Computed values

rev-vdW-DF2//r2SCAN+rVV10 run on bare W(110) surface, reaction C6H6N* + H2 → aniline + H* at a full inhibitor layer of aniline (bound by aniline → C6H6N* + ½ H2; 2.0 per nm²), in-plane cell area 1.48 nm² (remark: r2SCAN+rVV10 missed its lab check on layers' densities and losses; a barrierless path may exist; the saddle covers only part of the step) finished: E_TS relative to the separated reactants = -0.04 eV, largest barrier from any local minimum along the path = 1.14 eV
optB88-vdW//r2SCAN+rVV10 run on SiO2(101) (α-cristobalite, OCH3 coverage 4.9 nm⁻²), reaction OMe* + SiMe3(NMe2) → NMe2* + SiMe3(OMe) (SiMe3(NMe2) = (dimethylamino)trimethylsilane), in-plane cell area 1.63 nm² (remark: r2SCAN+rVV10 missed its lab check on barriers) finished: E_TS relative to the separated reactants = 1.19 eV
rev-vdW-DF2//r2SCAN+rVV10 run on amorphous Al2O3 with 7.2 OH/nm², reaction O-[C3H9Si]* + HfCl4 → O-HfCl3* + [C3H9Si]Cl at a full inhibitor layer of (dimethylamino)trimethylsilane (bound by SiMe3(NMe2) + H* → SiC3H9* + C2H7N; 2.7 per nm²), less one molecule per cell,, in-plane cell area 1.11 nm² (remark: not checked against measurements; one patch of a glass that a learned potential made; the slab has a lower form) finished: E_TS relative to the separated reactants = 0.11 eV, activation barrier relative to the adsorbed state = 1.69 eV, energy of the adsorbed products relative to the separated reactants = -1.21 eV, net reaction energy with reactants and products at infinite separation = -0.51 eV
r2SCAN+rVV10 run on bare Ru(0001) surface, reaction [C5H14NSi]* + CoCp(CO)2 → C5H5* + [C5H14NSi]Co(CO)2* (CoCp(CO)2 = dicarbonyl(cyclopentadienyl)cobalt) at a full inhibitor layer of (dimethylamino)trimethylsilane (bound by SiMe3(NMe2) → SiC5H14N* + ½ H2; 1.9 per nm²), in-plane cell area 1.57 nm² (remark: not checked against measurements; from a constrained structure, not a true saddle) finished: E_TS relative to the separated reactants = 2.06 eV, activation barrier relative to the adsorbed state = 2.49 eV
r2SCAN+rVV10 run on a-Si3N4 surface bearing 4.3 NH2 groups and 4.3 NH groups per nm², reaction N-H* + Ru(tmm)(CO)3 → N-Ru(CO)3(tmm·H)* (Ru(tmm)(CO)3 = tricarbonyl(trimethylenemethane)ruthenium) at a full inhibitor layer of CF3COOH (bound by CF3COOH + NH2* → C2O2F3* + NH3; 3.4 per nm²), less one molecule per cell,, in-plane cell area 1.16 nm² (remark: not checked against measurements; from a constrained structure, not a true saddle; its edge-sharing tetrahedra may be unusually reactive; one patch of a glass that a learned potential made; the slab has a lower form; the true top may be higher) finished: E_TS relative to the separated reactants = 0.40 eV, activation barrier relative to the adsorbed state = 1.18 eV, transition-state destabilization by the inhibitor (positive if raised), inhibited minus uninhibited surface at their respective best sites = 0.03 eV
r2SCAN+rVV10 run on amorphous HfO2 with 6.7 OH/nm², reaction O-H* + HfCp2Me2 → O-Hf(C5H5)Me2* + CpH (HfCp2Me2 = bis(cyclopentadienyl)dimethylhafnium) at a full inhibitor layer of (dimethylamino)trimethylsilane (bound by SiMe3(NMe2) + H* → SiC3H9* + C2H7N; 2.5 per nm²), less one molecule per cell,, in-plane cell area 1.19 nm² (remark: not checked against measurements; from a constrained structure, not a true saddle; one patch of a glass that a learned potential made) finished: E_TS relative to the separated reactants = 1.31 eV, activation barrier relative to the adsorbed state = 2.36 eV, transition-state destabilization by the inhibitor (positive if raised), inhibited minus uninhibited surface at their respective best sites = 1.34 eV
optB88-vdW//r2SCAN+rVV10 run on bare Mo(110) surface, reaction MoO2Cl2 → MoO2Cl* + Cl* at a full inhibitor layer of 1,3-dimethylimidazol-2-ylidene (bound by IMe → C5H7N2* + ½ H2; 2.6 per nm²), less one molecule per cell,, in-plane cell area 1.54 nm² (remark: not checked against measurements; a structure isn't fully relaxed; from a constrained structure, not a true saddle; its electronic state is in doubt) finished: E_TS relative to the separated reactants = -3.96 eV, activation barrier relative to the adsorbed state = 0.81 eV
rev-vdW-DF2 on r2SCAN+rVV10 geometries run on OSG (SiCOH) with a Si-CH2-Si to Si-O-Si ratio of 1:3 (Si32C16O48H32 cell), reaction Si-O + HBr → Si-Br + H-O of one molecule with one Si-O bond, at a typical Si–O–Si linkage of 136°, breaking bond 1.62 Å, target Si bonded to 4 O, leaving O to 2 Si (remark: barely checked against measurements; the glass is a bond-switching model; probably about 0.2 eV too low, to judge by coupled cluster on molecules; the attacked bond doesn't fully break) finished: ΔE‡ (relative to the separated gas molecule and glass) = 1.37 eV, E_TS − E(lowest state of the molecule beside the bond) = 0.97 eV